Simulation summary

[revTPSS] ordered In1.5Ga0.5S3 (R3, rhombohedral), +3% equibiaxial strain in (0001) (remark: doubtful: the gap is so narrow that the bands may be inverted): effective mass of electrons = 0.06 m0
[PBE] scandium indium gallium oxide ScInGa2O6 (P3m1, trigonal), +1% equibiaxial strain in (0001): effective mass of electrons = 0.23 m0
[rev-vdW-DF2] Ge4S2SeTe (Pm, monoclinic), +1% equibiaxial strain in (001): effective mass of electrons = 0.24 m0
[LDA] PbZrO2Se (P4mm, tetragonal): effective mass of electrons = 0.61 m0
[r2SCAN] scandium oxide Sc2O3 (R-3c, rhombohedral): effective mass of electrons = 1.67 m0
[r2SCAN] NaMgBO3 (C2/c): effective mass of electrons = 0.47 m0
[PBE] potassium tin sulfide K4SnS4 (P-43m, cubic): effective mass of electrons = 0.42 m0
[PBEsol] Ca4PSbO (Amm2), Amm2 order with 67% unlike pairs: effective mass of electrons = 0.24 m0
[PBEsol] TiSiO4 (P2, monoclinic), at 5 gigapascals (remark: doubtful): effective mass of electrons = 2.82 m0
[LDA] ordered Mg0.25Zn0.75O (P3m1, trigonal), +2% equibiaxial strain in (0001): effective mass of electrons = 0.19 m0
[r2SCAN] strontium hafnium titanium oxide Sr3HfTi2O9 (P-3m1, trigonal): effective mass of electrons = 0.66 m0
[PBE+U] Cu2GaAlO4 (P-3m1): effective mass of electrons = 0.49 m0